{"formula": "thermal ALD of CoSi2 on Si-terminated CoSi2(111) using Co2(CO)8 and then SiH3Cl", "case": "doses: 10 Pa for 2 s then 100 Pa for 10 s, with 5 s purges", "xc": "a mean-field microkinetic model on optB88-vdW//rev-vdW-DF2 (worse than guessing on published processes)", "remark": "this model missed its lab check; growth from the precursor alone may be false; the model has no sink for the precursor's carbon, so any that stays limits growth; some by-products' volatility is assumed; self-limited growth, with solid SiC favoured", "net per-cycle Co growth at 300 °C [atoms/nm²]": 0.56, "net per-cycle Si growth at 300 °C [atoms/nm²]": 1.1}
{"formula": "cubic tungsten", "sg": "Im-3m, cubic", "case": "freestanding 0.67-nm-thick (110)-oriented thin film, slab of 3 atomic layers, ordered F adlayer (7 atoms/nm²) on the top surface, 300 K, transport along [1-1-1]", "xc": "PBEsol + non-self-consistent spin-orbit coupling on rescaled r²SCAN geometries", "remark": "not checked against measurements", "ballistic conductance per unit width for a Fermi level shift of -0.2 eV [G₀/nm]": 9.80, "ballistic conductance per unit width for a Fermi level shift of -0.1 eV [G₀/nm]": 8.56, "ballistic conductance per unit width for a Fermi level shift of +0.1 eV [G₀/nm]": 8.36, "ballistic conductance per unit width for a Fermi level shift of +0.2 eV [G₀/nm]": 8.76}
{"formula": "substrate-free Hf0.5Zr0.5O2 film 6 cation layers thick, cut parallel to the (100) plane of the antipolar Pbca crystal", "case": "indexing cell 10.0 × 5.2 × 5.1 Å, alternate-plane Hf/Zr order, substitution per face: 1 NH for O per 27 Å²", "xc": "r²SCAN+rVV10", "remark": "the same calculation in HSE06 missed its lab check; sensitive to the arrangement of H; the k-mesh can miss a band edge", "ionization energy from the bulk VBM averaged over both surfaces [eV]": 7.00}
{"formula": "one Pd atom adsorbed on 2% biaxially tensile-strained free-standing pristine monolayer 1H-MoS2", "xc": "rev-vdW-DF2 on r²SCAN+rVV10 geometries", "remark": "the same calculation in r2SCAN+rVV10 missed its lab check", "depth of the deepest binding site below the free-atom energy (positive if bound) [eV]": 2.46, "E_TS (through-sheet penetration, free atom = 0) [eV]": 1.75}
{"formula": "Se vacancy filled by OH in a freestanding 2H-MoSe2 monolayer", "xc": "rev-vdW-DF2", "remark": "a lower bound, as the guest's own compounds aren't counted; not checked against measurements", "formation energy for q = 0, Mo-rich, with μ_O set by O2 gas and μ_H by H2 gas [eV]": -1.54, "formation energy for q = 0, Se-rich, with μ_O set by O2 gas and μ_H by H2 gas [eV]": -0.62}
{"formula": "single gas-phase pair of neutral Cd and La atoms", "case": "head-on approach along the lowest potential curve found, at the stated c.m. energy", "xc": "scalar-relativistic PBE0", "remark": "not checked against measurements", "r_min(E = 1 eV) [angstrom]": 2.437, "r_min(E = 3 eV) [angstrom]": 2.209, "r_min(E = 10 eV) [angstrom]": 1.885, "r_min(E = 30 eV) [angstrom]": 1.569, "r_min(E = 100 eV) [angstrom]": 1.244, "r_min(E = 300 eV) [angstrom]": 0.989}
{"formula": "amorphous HfO2 with 6.7 OH per nm²", "case": "inhibitor layer of hexamethyldisilazane (bound by SiMe3(NHSiMe3) + H* → SiC3H9* + SiC3H11N), 1.19 nm² cell", "xc": "ωB97M-V//r²SCAN+rVV10", "remark": "r2SCAN+rVV10 missed its lab check on layers' densities and losses; one patch of a glass that a learned potential made; this layer may not form", "ΔE per molecule added, θ = 0 → 0.8 nm⁻² [eV]": -0.84, "ΔE per molecule added, θ = 0.8 → 1.7 nm⁻² [eV]": -0.92, "ΔE per molecule added, θ = 1.7 → 2.5 nm⁻² [eV]": -0.55, "ΔE per molecule added, θ = 2.5 → 3.3 nm⁻² [eV]": -0.41}
{"formula": "thermal ALD of NiAl on Al/Ni-terminated NiAl(110) from NiCp(NO), then Al(CH3)2Cl, then H2", "case": "doses: 10 Pa for 2 s then 100 Pa for 10 s then 100 Pa for 10 s, with 5 s purges", "xc": "a mean-field microkinetic model on RPBE//rev-vdW-DF2 (worse than guessing on published processes)", "remark": "this model missed its lab check; the model has no sink for the precursor's carbon, so any that stays limits growth; saturation is unsure, as dense layers rebuild the surface; no growth of NiAl, with solid C favoured; that may be false, as this functional puts deposition too far uphill", "net per-cycle Al growth at 100 °C [atoms/nm²]": 0.00, "net per-cycle Ni growth at 100 °C [atoms/nm²]": 0.00}
{"formula": "CH2CHC(O)CHCC adsorbate on Rh(211)", "xc": "rev-vdW-DF2", "nearest-neighbour C_ads–Rh_surf distance [angstrom]": 1.97, "nearest-neighbour O_ads–Rh_surf distance [angstrom]": 2.08, "d_max(C-C) within the adsorbate [angstrom]": 1.47, "C-O bond length of the adsorbed species [angstrom]": 1.29}
{"formula": "amorphous Ta2O5 with 4.7 OH per nm²", "case": "reaction OH* + Hacac → acac* + H2O (Hacac = acetylacetone (enol)), 1.27 nm² cell, gas at 10 Pa", "xc": "transition-state theory on r²SCAN+rVV10", "remark": "this method missed its lab check on sticking probabilities; one patch of a glass that a learned potential made; the slab has a lower form", "log10 of the site-normalized net reaction rate in s⁻¹ at 150 °C, with competing channels neglected": 4.4, "log10 of the site-normalized net reaction rate in s⁻¹ at 250 °C, with competing channels neglected": 4.4, "log10 of the site-normalized net reaction rate in s⁻¹ at 350 °C, with competing channels neglected": 4.3, "log10 of the site-normalized net reaction rate in s⁻¹ at 450 °C, with competing channels neglected": 4.2}
{"formula": "amorphous InGaZnO4", "case": "O atom (bonded to 1 In and 2 Ga; 3.96 Å from the defect) at an O vacancy holding two H (charge +2; as one H on metal and a hydroxyl; the missing O was bonded to 3 In and 1 Zn; nearest metals In at 1.8 Å, Zn at 2.0 Å, In at 2.4 Å, In at 2.6 Å and Ga at 3.5 Å)", "xc": "LAK on r²SCAN geometries", "remark": "such values missed their lab check; a learned potential made the glass; includes a lasting rearrangement of the glass", "NQCC C_Q for ¹⁷O [MHz]": 3.54}
{"formula": "single Ni atom on freestanding monolayer 1H-TaS2 with an O_S substitutional defect in the upper face", "xc": "rev-vdW-DF2", "remark": "the same calculation in r2SCAN+rVV10 missed its lab check", "depth of the deepest binding site below the free-atom energy (positive if bound) [eV]": 4.46, "E_TS (through-sheet penetration, free atom = 0) [eV]": -2.00, "lowest-energy-site energy with respect to bulk nickel [eV]": 0.41, "E_TS for penetration vs. bulk Ni [eV]": 2.88, "most favorable site energy, adatom on the perfect sheet as reference [eV]": -0.16, "energy of the penetration transition state referenced to the adatom on the pristine sheet [eV]": 2.31}
{"formula": "Si–Ge bond cleavage in Si(GeH3)(OH)2-GeH3 (SiGe cluster model) by two HF molecules in aqueous solution", "case": "associative route in 1 M pre-associated etchant with 3 extra explicit solvent waters", "xc": "ωB97M-V/SMD//B3LYP-D4", "remark": "this method missed its lab check", "electronic energy change from the isolated reactants to the product complex [kJ/mol]": -151.8}
{"formula": "gas-phase dissociative electron attachment e⁻ + InMe(NMe2) → In(NMe2) + CH3⁻", "xc": "ωB97M-V//ωB97X-D3(BJ)", "remark": "not checked against measurements", "0 K thermochemical limit for the reaction [eV]": 0.77}
{"formula": "amorphous InGaZnO_x (In/Ga/Zn molar ratio 1/3/2)", "case": "O atom (bonded to 1 In and 3 Zn; 3.96 Å from the defect) at an O vacancy (charge +2; the missing O was bonded to 1 In and 3 Ga; nearest metals Ga at 2.2 Å, In at 2.3 Å, Ga at 2.5 Å, Ga at 2.6 Å and Ga at 3.0 Å)", "xc": "LAK on r²SCAN geometries", "remark": "such values missed their lab check; a learned potential made the glass", "NQCC C_Q for ¹⁷O [MHz]": 1.56}
{"formula": "formation of MoNCl4* and H* from Mo(NH)Cl4* on the Mo/N-terminated β-Mo2N(001) slab", "xc": "rev-vdW-DF2", "remark": "this method missed its lab check; only an estimate, as no saddle converged; further bonds break past the saddle", "energy barrier for the surface reaction from the adsorbed initial state [eV]": 1.67}
{"formula": "amorphous oxide of Ga and Zn in the atomic ratio 1:2", "case": "O atom (bonded to 3 Ga at 1.84 to 2.00 Å), pristine, quenched model 1", "xc": "HSE06 on r²SCAN geometries", "remark": "such values missed their lab check; a learned potential made the glass", "NQCC C_Q for ¹⁷O [MHz]": 5.03}
{"formula": "Ru", "sg": "P63/mmc", "case": "free-standing 0.8 nm diameter [0001] nanowire, 16 atoms per repeat", "xc": "PBEsol on rescaled r²SCAN geometries", "maximum atomic magnetic moment [μ_B]": 0.77, "min. on-site moment μ_min (negative if antiparallel to μ_max) [μ_B]": -0.77, "signed sum of atomic magnetic moments in the 16-atom cell [μ_B]": 0.00}
{"formula": "hexagonal HfPtAl", "sg": "P-62c, hexagonal", "case": "DFT-r2SCAN optimised crystal structure", "xc": "LAK", "ρλ along the a axis at constant λ [×10⁻¹⁶ Ω m²]": 45.3, "ρλ along the c axis at constant λ [×10⁻¹⁶ Ω m²]": 16.3, "ρ×λ figure of merit (constant mean free path, from the isotropic average of the conductivity tensor) [×10⁻¹⁶ Ω m²]": 28.5}
{"formula": "BH2OCH(CH2N(CH3)2)(CH3)(ads) on Cu(111)", "xc": "optB88-vdW//rev-vdW-DF2", "remark": "the same calculation in rev-vdW-DF2 missed its lab check", "E_ads (negative if bound) [eV]": -0.64, "formation energy with respect to gaseous BH3, H2O, CH4, NH3 and H2 [eV]": 1.95}
{"formula": "hexagonal BaPd5", "sg": "P6/mmm, hexagonal", "case": "DFT-r2SCAN optimised crystal structure", "xc": "PBEsol", "mean Fermi velocity v_F [×10⁵ m/s]": 3.86}
{"formula": "amorphous In_3Ga_1Zn_2O_x", "xc": "HSE06", "remark": "a learned potential made the glass; not checked against measurements", "mean m_e* [mₑ]": 0.241}
{"formula": "tetragonal P42/nmc ZrO2 co-doped with Sc on 3.12% of cation sites and F on 1.56% of anion sites", "case": "zero stress, one Zr31ScO63F special quasirandom structure (SQS)", "xc": "PBEsol", "remark": "the same calculation in r2SCAN+rVV10 missed its lab check", "mean static relative permittivity at constant strain": 53.4, "minimum principal value of the static relative permittivity tensor at fixed strain": 19.7, "intermediate principal component of the static permittivity tensor (clamped)": 67.3, "highest principal static relative permittivity at constant strain": 73.2}
{"formula": "tetragonal Ru2Al3", "sg": "I4/mmm, tetragonal", "case": "randomly distributed O interstitials, defect-to-lattice-site ratio 3.0:100, frozen ions, orientationally averaged", "xc": "LDA + Kubo-Greenwood on PBEsol geometries", "remark": "not checked against measurements; the extrapolation to zero broadening is over 20% unsure", "electrical resistivity in the T → 0 limit [micro-ohm cm]": 51.8, "residual resistivity per unit defect concentration [μΩ cm per % of sites]": 17}